First-principles data

1. cubic Cl6Cs2ISb in Fm-3m, #225: DFT-HSE06 calculated band gap 0.60 eV
2. zinc-blende AlP: r²SCANh calculated band gap 2.40 eV [expt.: band gap 2.45 eV (300 K, indirect)]
3. tetragonal BaCuSe4V in I-4, #82: DD-r²SCANH with spin-orbit coupling calculated band gap 1.73 eV
4. rhombohedral CdF6Te in R-3, #148: DFT-HSE06 calculated band gap 4.55 eV
5. monoclinic NiO4V in C2/c, #15: DFT-r2SCAN calculated band gap 0.60 eV
6. triclinic CoO6SbSr2 in P-1, #2: r²SCAN+U calculated band gap 1.65 eV
7. CaPt2B2 in Fddd: DFT-PBE calculated band gap 0.00 eV
8. half-Heusler LiCaP in F-43m: DFT-HSE06 calculated band gap 2.59 eV